Calculated properties

Q: What does r²SCANh give for Hf22TaNbO24N16 in Pm?
A: The ΔH$_f$ is -2.90 eV/atom.

Task: estimate the r2SCAN meta-GGA result for TiMn in Pm$\bar{3}$m.
Answer: ρ 6.14 g/cm3, energy relative to competing phases -21 meV per atom, crystal binding energy relative to isolated atoms 4.08 eV/atom and DOS(E$_F$) 0.87 per eV per atom

Q: What does HSE06 hybrid DFT give for YCu2ScTeSe3 in Pm?
A: The volume per atom is 24.1 Å³ per atom.

Q: What does r²SCAN+rVV10 give for Li$_5$GaAs$_2$S in I$\bar{4}$m2?
A: The compression modulus is 46 GPa.

Task: estimate the RPBE result for ScPt$_5$Ga$_2$(001) in I4/mmm (remark: on (001), O next to Ga, H to Pt).
Answer: dissociative adsorption barrier of gas-phase H$_2$O (RPBE) 0.48 eV, activation barrier E$_a$ for H$_2$O(ads) dissociation calculated with the RPBE functional 0.70 eV, E$_{TS}$ for H$_2$O dissociation in RPBE 0.48 eV and DFT-RPBE energy of side-by-side H$_2$O dissociation products -0.14 eV

Task: estimate the r²SCAN+rVV10 result for Ra$_2$P$_2$S$_6$ in C2/m (no spin).
Answer: volume per atom 25.1 Å³ per atom

Q: What does r2SCAN meta-GGA give for NaScSnO$_4$ in Pmc2$_1$?
A: The calculated electronic band gap is 3.50 eV.

Task: estimate the r2SCAN meta-GGA result for Ni$_{12}$Si(211) in Im$\bar{3}$.
Answer: surface formation energy 2.32 J/m2

Q: What does r2SCAN meta-GGA give for CeCoSn$_2$(100) in P2$_1$/m (remark: on (100), N next to Ce, H to Ce and Sn)?
A: The E$_a$(NH$_3$(g) dissociative adsorption, r2SCAN) is 0.03 eV, the kinetic barrier to dissociation of surface-bound NH$_3$ with the r2SCAN meta-GGA is 0.90 eV, the r2SCAN transition-state energy for NH$_3$ dissociation is 0.03 eV and the r2SCAN dissociative adsorption energy of NH$_3$ (adjacent fragments) is -0.83 eV.

Task: estimate the r2SCAN meta-GGA result for SrPd$_2$Bi$_2$(201) in P4/nmm.
Answer: surface formation energy 0.68 J/m2

Task: estimate the HSE06 hybrid DFT result for BaMgO$_2$ in P3$_1$21.
Answer: calculated min. direct gap 4.86 eV

Q: What does r2SCAN meta-GGA give for the (001) surface of NaSr4GaAs2Te3 in P21/c?
A: The surface formation energy is 0.39 J/m2.

Task: estimate the r2SCAN meta-GGA result for BAsO$_3$ in P2$_1$3.
Answer: ρ 1.98 g/cm3, energy relative to competing phases 14 meV per atom and crystal binding energy relative to isolated atoms 5.41 eV/atom

Q: What does r2SCAN meta-GGA give for Li$_7$Zr$_{16}$N$_{24}$ in Pmmm?
A: The ΔH$_f$ is -1.66 eV/atom.

Task: estimate the r2SCAN meta-GGA result for Zr$_5$O$_2$N$_5$(001) in C2/m.
Answer: surface formation energy 1.46 J/m2

Q: What does r²SCAN+rVV10 give for Mo$_3$N$_4$ in R$\bar{3}$m?
A: The ΔH$_f$ is -0.54 eV/atom.

Task: estimate the r²SCAN+D4 result for SiTeSe in P21/c.
Answer: compression modulus 13 GPa

Q: What does r²SCAN+rVV10 give for TlPa$_3$O$_8$(0001) in P$\bar{3}$m1?
A: The surface formation energy is 0.32 J/m2.

Q: What does r2SCAN meta-GGA give for BiAlTeO$_6$(100) in Pna2$_1$?
A: The surface formation energy is 1.03 J/m2.

Q: What does r2SCAN meta-GGA give for Na$_2$La$_2$Ag(BO$_3$)$_3$ in Ima2?
A: The ΔG_O* − ΔG_OH* is 0.90 eV, the Gibbs free energy of OH adsorption is 2.05 eV and the absolute deviation of the OH* → O* reaction free energy from 1.6 eV is 0.70 eV.

Task: estimate the r2SCAN meta-GGA result for Ba3Cu2O6 in I4/mmm.
Answer: ρ 6.29 g/cm3, energy relative to competing phases 89 meV per atom, crystal binding energy relative to isolated atoms 4.70 eV/atom and DOS(E$_F$) 0.17 per eV per atom

Q: What does r2SCAN meta-GGA give for NaMo$_2$O$_5$ in P$\bar{1}$?
A: The ρ is 5.15 g/cm3, the energy relative to competing phases is 144 meV per atom, the crystal binding energy relative to isolated atoms is 5.34 eV/atom and the DOS(E$_F$) is 0.20 per eV per atom.

Q: What does r2SCAN meta-GGA give for the point defect H$_\text{i}$ in Ti$_2$Os$_3$As in P$\bar{3}$m1?
A: The binding energy E$_b$ of one inserted H atom is -0.68 eV, the ΔV on adding one H atom is 9.7 Å3 and the change in total cell magnetisation on addition of one hydrogen atom is 0.00 μB.

Q: What does r2SCAN meta-GGA give for Mn4ScN5 in I4/m?
A: The compression modulus is 203 GPa.